r2SCAN predicts that Ti-site Ca in tetragonal BaTiO₃ [P4mm] (remark: the perfect host is probably unstable at 0 K) has a shortest Ca–O bond length, q = 0 of 2.19 Å, a Ca off-site displacement, q = 0 of 0.19 Å, a shortest Ca–O bond length, q = -1 of 2.18 Å, a Ca off-site displacement, q = -1 of 0.09 Å, a shortest Ca–O bond length, q = -2 of 2.19 Å and a Ca off-site displacement, q = -2 of 0.09 Å.